Simulation summary

Compound, Space group, Functional, Electron DOS mass [m_0], Hole density-of-states effective mass [m_0], Smallest vertical gap to the next band up among states near the conduction band edge [eV], Electron effective mass in the lightest direction [m_0], Largest principal value of the conduction-band effective mass tensor [m_0], abs(E_c↑ − E_c↓) [eV]
ThOSe, P4/nmm, DFT (r2SCAN), 0.55, 0.85, 0.96, 0.40, 1.09, 0.00